Calculated properties

With DFT-r2SCAN, we obtain for Ca3Al2Ge4 (space group C2/m) an interband ε2 (3 eV) of 15 and an interband ε2 (5 eV) of 8.0.
With r2SCAN+rVV10, we obtain for Tl₂AgU₂S₆ (space group C2/m) a mean Bader basin volume (Tl) of 30.8 Å³, a mean Bader basin volume (Ag) of 20.3 Å³, a mean Bader basin volume (U) of 18.8 Å³ and a mean Bader basin volume (S) of 28.9 Å³.